{"formula": "francium cesium potassium bromide (Fr2CsK3Br6)", "sg": "C2/m, monoclinic", "xc": "r2SCAN meta-GGA", "average ε∞": 2.507, "mean long-wavelength refractive index": 1.583}
{"formula": "WTiGe2", "sg": "P-6m2", "xc": "DFT-LDA", "density of states within about 0.2 eV of the Fermi energy [states/eV per atom]": 0.504, "average Fermi velocity [10⁵ m/s]": 4.357}
{"formula": "Cd8S6SeTe", "sg": "R3m, rhombohedral", "xc": "r2SCAN50", "atomic volume [Å³/atom]": 26}
{"formula": "hafnium gallium antimonide (HfGaSb)", "sg": "P4/nmm, tetragonal", "xc": "r2SCAN meta-GGA", "density of states within about 0.4 eV of the Fermi energy [states/eV per atom]": 0.676, "maximum zone-centre vibrational frequency of the computational cell [cm^-1]": 179.1}